crystal & space group & case & theory & remark & ordinary weak-field Hall coefficient at 295 K (negative if electron-like) (averaged over directions) [×10⁻¹⁰ m³/C] \\
\hline
Ca2Pt2Ge & C2/c, no. 15 & r2SCAN structure, axes b < c < a & PBEsol + Boltzmann transport with a constant mean free path & the same calculation in r2SCAN missed its lab check; the mean Hall coefficient's sign depends on the scattering that is assumed; so anisotropic that a polycrystal's value can lie far from the mean & -0.626 \\